compound, case, functional, remark, result
(101) surface of α-cristobalite SiO₂ with a single-silanol density of 4.9 nm⁻², "O atom (in C10H10O3Sc; bonded to 2 O) of the adsorbed product of the step O-Sc(C5H5)2* + O3 → O-Sc(C5H5)(C5H5O3)* (earlier: ScCp3 binds at O-H and loses Cp as CpH), areal coverage of 0.61 per square nanometer", r2SCAN ΔSCF on r2SCAN+rVV10 geometries, "its lab check passed, but had no case like this; the product may have lower forms; less sure, as electrons probably drifted into a level that the hole pulls down", "O 1s core-level binding energy (CLBE, from the surface's pre-adsorption vacuum level, aligned to one measured peak) 539.58 eV; O 1s chemical shift referenced to the substrate's own O 1s line 1.61 eV; ΔBE_final(O 1s) vs. substrate peak -1.16 eV"
"HfO₂ (amorphous, 6.7 surface F per nm²)", "surface O atom (bonded to H and 3 Hf; 3.5 Å below the adsorbate-free surface's top heavy atom) beside reacted HCOOH (split into CHO2 (on Hf) and H (on O)), areal coverage of 0.84 per square nanometer", r2SCAN ΔSCF on r2SCAN+rVV10 geometries, "its lab check passed, but had no case like this; one small patch, and a learned potential made the glass; the surface is metastable, as it has a lower form; other products may be lower", "O 1s core-level binding energy (CLBE, from the surface's pre-adsorption vacuum level, aligned to one measured peak) 537.92 eV; O 1s chemical shift referenced to the substrate's own O 1s line 2.29 eV; initial-state part of BE(O 1s) − BE(substrate O 1s) 1.34 eV; ΔBE_final(O 1s) vs. substrate peak 0.95 eV"